When orthorhombic tantalum diantimonide (space group Immm) is calculated with PET-MAD-S 1.6 (machine-learned potential) (remark: doubtful: it relaxed to a cell whose proportions differ from the given one's by over 8%), the volume is 24.7 Å³ per atom.